r2SCAN+rVV10 run on Ti2CTe2 in I4/mmm, Te-site Sb, sublattice concentration 1/10 finished: lattice constant a = 4.137 Å, c-axis length = 13.14 Å, average distance from the dopant site to its 4 nearest neighbors = 2.830 Å, relative variation of the volume per atom = -0.425 %